- a free-standing (-101) film of 4 cation layers cut from monoclinic (P21/c) ZrO2, bare: HSE06 on r²SCAN+rVV10 geometries (remark: not checked against measurements; the film left that phase as it relaxed, and what it became depends on the search) surface excess energy per unit area relative to the parent crystal, averaged over both sides 1.272 J/m^2, E_rel (reference: bulk monoclinic P21/c) 702.3 meV per cation, abs. face-to-face vacuum-level offset 0.00 eV
- unsupported 8-cation-layer (101) slab cleaved from ferroelectric o-HfO2 (Pca21), c as the polar axis, biaxial strain of -1.5%, no adsorbates, positive and negative faces defined by the unrelaxed slab's polarization: r²SCAN+rVV10 (remark: not checked against measurements; the film left that phase as it relaxed, and what it became depends on the search) (E_slab − N·E_bulk)/(2A), with E_bulk at the same strain as the slab 2.316 J/m^2, energy difference ΔE relative to the undeformed monoclinic (P21/c) bulk crystal 703.1 meV per cation, vacuum level difference between the polar faces (positive minus negative) 0.00 eV